r²SCAN predicts that an O atom (bonded to 1 In, 1 Ga and 2 Zn; to 1 In and 3 Zn without the defect; 1.83 Å from the defect) at an O vacancy (charge 0; the missing O was bonded to 1 In, 1 Ga and 1 Zn; nearest metals In at 1.7 Å, Zn at 2.0 Å, Ga at 2.1 Å, Zn at 2.8 Å and Ga at 3.1 Å) in a-InGaZnO4 model prepared by cooling at 3 K/ps (remark: such values missed their lab check; a learned potential made the glass; it may ionize in a larger cell) has a ¹⁷O quadrupole coupling constant (C_Q) of -2.75 MHz and an EFG asymmetry parameter η of 0.70. HSE06-D3(BJ)//r2SCAN+rVV10 predicts that the reaction Y-O-H* + HfCl4 → Y-O-HfCl3* + HCl (next cycle's ligand exchange; following O-H* + YCp3 → O-Y(C5H5)2* + CpH and then O-Y(C5H5)2* + H2O → O-Y(C5H5)(OH)* + CpH and then O-Y(C5H5)(OH)* + H2O → O-Y(OH)2* + CpH; the grafted Y is bonded to three O and one OH of the surface) on α-cristobalite SiO2(101) terminated by 4.9 non-geminal single silanol groups per nm² (slab model with a 1.63 nm² lateral cell) (remark: not checked against measurements; a surface group had already gained or lost an atom, unlike in the equation; the starting fragment isn't quite the equation's) has a reactant adsorption energy (negative if bound) of -2.66 eV, an overall reaction energy, from separated reactants to separated products of -0.71 eV, a reaction energy ΔE, separated reactants → separated products, at the most favorable site found of -0.81 eV, an E(adsorbed products) − E(separated reactants), before desorption of -1.34 eV and a desorption energy of the gas-phase product of 0.63 eV. LDA on r2SCAN+rVV10 geometries gives an unsupported (001) nanosheet comprising 6 cationic layers of orthorhombic Pca21-HfO2 (polar axis along c, 1×2 supercell (52 Å²) with 2 OH⁻ adsorbed on the positive surface and 2 H⁺ on the negative surface, 1 Be substituting for Hf and 1 oxygen vacancy, dopants in the outermost cation layer of the negative polar surface) (remark: the same calculation in r2SCAN+rVV10 missed its lab check; includes a lasting rearrangement of the host; the doped film is only metastable with the dopants in the middle) a segregation energy from the film's middle (negative if favorable) of -2.070 eV per Be. scalar-relativistic r2SCAN gives the B + Zn system (two neutral atoms in free space) (lowest unrestricted SCF solution located) a total spin squared ⟨S²⟩ at an interatomic distance of 1.4 Å of 3.77, a total spin squared ⟨S²⟩ at an interatomic distance of 1.5 Å of 3.77, a total spin squared ⟨S²⟩ at an interatomic distance of 1.6 Å of 3.77, a total spin squared ⟨S²⟩ at an interatomic distance of 1.8 Å of 0.92 and a total spin squared ⟨S²⟩ at an interatomic distance of 2 Å of 0.89.